Calculated properties

CaAg6In6 (C2/m)
functional: hybrid DFT (HSE06)
D(E) averaged from about 0.4 eV below to about 0.4 eV above EF: 0.290 states/eV per atom

monoclinic Ti3TaC (C2/m, #12), N replacing C (N_{C}), 1 in 6
functional: DFT (r2SCAN)
D(E) averaged from about 0.4 eV below to about 0.4 eV above EF: 0.867 states/eV per atom

tetragonal Ir2RhAl3 (P4/mmm, #123), neutral Ir vacancy defect (Vac_{Ir}), 24-atom cell
functional: vdW-DF
D(E) averaged from about 0.4 eV below to about 0.4 eV above EF: 0.281 states/eV per atom

tetragonal CmSe2 (P4/nmm, #129), Te replacing Se (Te_{Se}) (8-fold site), 1 in 16
functional: DFT (r2SCAN)
D(E) averaged from about 0.4 eV below to about 0.4 eV above EF: 0.158 states/eV per atom
spin polarization near the Fermi level: 0.52 %
M_tot per cell: 55.26 μ_B
largest single-site spin moment (m_max): 6.816 μ_B

cubic V4AlSe8 (F-43m, #216), Mo replacing vanadium (Mo_{V}), 1 in 8
functional: DFT (PBEsol)
D(E) averaged from about 0.4 eV below to about 0.4 eV above EF: 0.389 states/eV per atom
spin polarization near the Fermi level: 6.98 %
M_tot per cell: 6.995 μ_B
largest single-site spin moment (m_max): 1.211 μ_B

B13C2 (R-3m), Br substituting for B (next to 2 C), 1 in 26
functional: DFT (r2SCAN)
D(E) averaged from about 0.4 eV below to about 0.4 eV above EF: 0.169 states/eV per atom

orthorhombic Mg2PtPd3 (Cmmm, #65)
functional: DFT (PBEsol)
D(E) averaged from about 0.4 eV below to about 0.4 eV above EF: 0.517 states/eV per atom

tetragonal ZrFe4P2 (P42/mnm, #136)
functional: hybrid DFT (HSE06)
D(E) averaged from about 0.4 eV below to about 0.4 eV above EF: 0.356 states/eV per atom
spin polarization near the Fermi level: -32.62 %
largest single-site spin moment (m_max): 2.905 μ_B

hexagonal Zr5Pb3Sb (P63/mcm, #193), neutral Zr vacancy defect (Vac_{Zr}) (7-fold site), 36-atom cell
functional: r2SCAN+rVV10
D(E) averaged from about 0.4 eV below to about 0.4 eV above EF: 0.551 states/eV per atom

monoclinic CsTi5Se8 (C2/m, #12), Bi replacing Se (Bi_{Se}) (site 3 of 4), 1 in 16
functional: hybrid DFT (HSE06)
D(E) averaged from about 0.4 eV below to about 0.4 eV above EF: 0.296 states/eV per atom

monoclinic TaMo3Ge4Si4 (Pm, #6), Ga replacing Si (Ga_{Si}) (next to 3 Ge, 3 Mo, 2 Si and 2 Ta), 1 in 8
functional: DFT (r2SCAN)
D(E) averaged from about 0.4 eV below to about 0.4 eV above EF: 0.285 states/eV per atom

cubic copper(II) chromite, Ni replacing Cr (Ni_{Cr}), 12.5% Ni
functional: DFT (PBEsol)
D(E) averaged from about 0.4 eV below to about 0.4 eV above EF: 0.566 states/eV per atom
spin polarization near the Fermi level: 93.85 %
M_tot per cell: 18 μ_B
largest single-site spin moment (m_max): 2.274 μ_B

trigonal Ru2BiO6 (P-31m, #162), neutral O vacancy defect (Vac_{O}), 27-atom cell
functional: DFT-LDA
D(E) averaged from about 0.4 eV below to about 0.4 eV above EF: 0.716 states/eV per atom

triclinic NiPtCu12 (P-1, #2)
functional: DFT (PBEsol)
D(E) averaged from about 0.4 eV below to about 0.4 eV above EF: 0.432 states/eV per atom
shear modulus (VRH average): 61.23 GPa
aggregate Young's modulus Y (VRH): 165.0 GPa
Γ-point frequency of the computational cell's topmost phonon branch: 262.2 cm⁻¹
mixing energy relative to NiCu6 and PtCu6 in the C2/m structure: -5.485 meV atom⁻¹
Poisson's ratio (Hill): 0.348

rhombohedral CaLa2CoO6 (R-3, #148), Zr replacing La (Zr_{La}), 1 in 8
functional: r2SCAN+rVV10
D(E) averaged from about 0.4 eV below to about 0.4 eV above EF: 0.115 states/eV per atom
spin polarization near the Fermi level: -55.14 %
M_tot per cell: 7 μ_B
largest single-site spin moment (m_max): 3.026 μ_B

Ba2CoPtO6 (Fm-3m), Fe substituting for Co, 1 in 4
functional: hybrid DFT (HSE06)
remark: not the ground state
D(E) averaged from about 0.4 eV below to about 0.4 eV above EF: 0.144 states/eV per atom
spin polarization near the Fermi level: -89.39 %
M_tot per cell: 21 μ_B
largest single-site spin moment (m_max): 4.105 μ_B

FeRh2Al3 (P4/mmm), neutral Rh vacancy, 24-atom cell
functional: DFT (r2SCAN)
D(E) averaged from about 0.4 eV below to about 0.4 eV above EF: 0.457 states/eV per atom

rhombohedral CaTaN2 (R-3m, #166)
functional: BEEF-vdW
D(E) averaged from about 0.4 eV below to about 0.4 eV above EF: 0.327 states/eV per atom

FeSi-type TcSi
functional: r2SCAN-L
D(E) averaged from about 0.4 eV below to about 0.4 eV above EF: 0.699 states/eV per atom

Ba2Mg3Si4 (C2/m), Al substituting for Mg (site 2 of 3), 16.7% Al
functional: hybrid DFT (HSE06)
D(E) averaged from about 0.4 eV below to about 0.4 eV above EF: 0.258 states/eV per atom

monoclinic LaAg4Zn8 (C2/m, #12), neutral Zn vacancy defect (Vac_{Zn}) (site 4 of 4), 26-atom cell
functional: hybrid DFT (HSE06)
D(E) averaged from about 0.4 eV below to about 0.4 eV above EF: 0.349 states/eV per atom

monoclinic HfPtSe3Te (Cm, #8)
functional: DFT-LDA
D(E) averaged from about 0.4 eV below to about 0.4 eV above EF: 0.238 states/eV per atom

trigonal ordered PdTe1.25S0.75 (P3m1, #156)
functional: DFT (r2SCAN)
D(E) averaged from about 0.4 eV below to about 0.4 eV above EF: 0.427 states/eV per atom

TaWMo2P4 (P3m1), C substituting for P (next to 3 Mo and 3 Ta), 1 in 16
functional: DFT (r2SCAN)
D(E) averaged from about 0.4 eV below to about 0.4 eV above EF: 0.370 states/eV per atom